| crystal | method | remark | result |
|---|---|---|---|
| ZrS(001) deposited on GaSb(110) | r2SCAN+rVV10 | this method failed a lab check: work of separation | work of interfacial separation 0.64 J/m² |
| Pd(111) on SiO2(0001) (quartz structure) | r2SCAN+rVV10 | - | separation between the metal and substrate slabs 2.92 Å |
| amorphous Al0.5B0.5O0.33N0.78/GaN | dielectric-dependent PBE0 | a learned potential made the glass | calculated Eg (insulator) 5.272 eV |
| YbIn(110) deposited on GaP(110) | r2SCAN+rVV10 | - | minimum atom–atom distance between film and substrate 2.86 Å; potential step due to the interface dipole -0.85 eV |